{"compound": "monoclinic KSb2", "space_group": "C2/m, no. 12", "method": "DFT (r2SCAN)", "computed widest gap near the Fermi level [eV]": 0.464, "computed gap between filled and empty levels [eV]": 0.464}
{"compound": "tetragonal ordered Sn0.5Si0.5O2", "space_group": "I41/amd, no. 141", "method": "HSE06@PBE", "computed smallest direct gap [eV]": 3.721}
{"compound": "monoclinic AlGa3In2N6", "space_group": "Cm, no. 8", "method": "DFT (PBEsol)", "lattice constant a [Å]": 17.16, "lattice constant b [Å]": 3.276, "lattice constant c [Å]": 5.673}
{"compound": "rhombohedral CIn2S(11-20) surface", "space_group": "R3m, no. 160", "system": "5.7 Å thick", "method": "DFT (LDA)", "computed smallest direct gap [eV]": 0.395}